According to r²SCAN, HgK$_4$Sb$_2$ [R$\bar{3}$m] has an ion-clamped dielectric constant of 4.93.

According to r²SCAN, FeAsTe [P2$_1$/c] has a calculated band gap of 0.00 eV.

According to time-dependent LDA, U2Hf [P6/mmm] has a TDDFT principal electron energy-loss peak position of 15.8 eV.

At the r²SCAN level, RaPtF6 [R-3] shows a V/N of 15.0 Å³/atom.

According to the Bethe-Salpeter equation (on r²SCAN's bands, from G0W0's gap), ordered Ga$_{0.5}$Al$_{0.5}$Cl$_2$ [Pnna] has a calculated optical gap (first bright exciton, based on the G₀W₀ band gap) of 5.95 eV.

At the r²SCAN+rVV10 level, K2Na(BF4)3 [P212121] (remark: without LO-TO splitting) shows a highest-frequency Γ mode without LO–TO splitting of 1151 cm^-1.

According to r²SCAN, MgCaAsH [P3m1] has a calculated density of 2.98 g/cm3, an energy relative to competing phases of 102 meV per atom and a cohesive energy of 3.11 eV per atom.

At the r²SCAN level, Ca(N3)Cl [P21/m] shows a calculated density of 2.57 g/cm3, an energy relative to competing phases of 100 meV per atom and a cohesive energy of 4.49 eV per atom.

At the r²SCAN level, TaO$_5$As [Cc] shows a V/N of 13.6 Å³/atom.

At the r²SCAN, averaged at 300 K level, Na2PbSeBr2 [I4/mmm] shows a mean hole effective mass m$_h$* of 0.18 m₀.

According to a learned potential, at 300 K with vibrations, on a structure that the potential relaxed and DFT didn't, Zn$_8$MoMg [P$\bar{3}$m1] has a V(300 K) from an ML potential including phonons of 15.15 Å³/atom.

At the r²SCAN, harmonic level, ZnBe2N2 [P-3m1] shows a min. optical phonon freq. at Γ (DFT-r2SCAN, neg. if imag.) of 127 cm^-1, a frequency of the top phonon branch at Γ at the r2SCAN level, ignoring LO-TO splitting of 734 cm^-1, a lowest phonon frequency at cell-doubling wave vectors from r2SCAN (negative values denote imaginary modes) of 77 cm^-1, a r2SCAN imaginary soft-mode frequency (most negative value, 0 if none) of 0 cm^-1, a maximum phonon wavenumber at the r2SCAN level of 935 cm^-1 and a centre of gravity of the r²SCAN vibrational density of states of 497 cm^-1.

According to r²SCAN, anti-Ruddlesden–Popper Ca$_4$As$_2$O has an effective mass of electrons of 0.33 m₀.

At the r²SCAN+rVV10 level, AcGaO [Cmcm] shows a calculated density of 7.46 g/cm3, an energy relative to competing phases of 70 meV per atom, a cohesive energy of 5.49 eV per atom and a DOS(E$_F$) of 0.24 per eV per atom.

According to r²SCAN, Rb2NaCuS2 [C2/c] has a magnetization M of 0.00 μB per atom.

At the r²SCAN level, Mg2PtTe2I4 [P-3m1] shows an effective mass of electrons of 0.53 m₀.

According to HSE06, NbO$_2$I [P4mm] has a calculated minimum direct band gap of 2.28 eV.

At the r²SCAN, of the electrons alone, at long wavelengths level, DyNa$_3$Cl$_6$ [P2$_1$/c] shows a birefringence Δn of 0.010 and a refr. index of 1.643.

According to r²SCAN, CaPd2As2 [I4/mmm] has a calculated density of 7.07 g/cm3, an energy relative to competing phases of 15 meV per atom, a cohesive energy of 4.00 eV per atom and a DOS(E$_F$) of 0.35 per eV per atom.

At the r²SCAN+rVV10, from the optical spectrum level, TaCa$_2$ON$_2$ [P$\bar{3}$m1] shows a plasma frequency of the Drude term of 3.90 eV.

According to r²SCAN+rVV10, KLiBe2F6 [I4] has a heat of formation of -3.38 eV per atom.

At the r²SCAN+rVV10 level, AlNaTe$_2$ [Pna2$_1$] shows a calculated density of 4.01 g/cm3, an energy relative to competing phases of 18 meV per atom and a cohesive energy of 3.26 eV per atom.

According to HSE06, RbClF$_2$ [I4/mcm] has a calculated minimum direct band gap of 5.24 eV.

Measurements on NbS2Cl2 (C2/m) find a density of 3.45 g/cm³ (monoclinic, X-ray density). According to optB86b-vdW, NbS$_2$Cl$_2$ [C2/m] has a calculated density of 3.51 g/cm3 and an energy relative to competing phases of -43 meV per atom.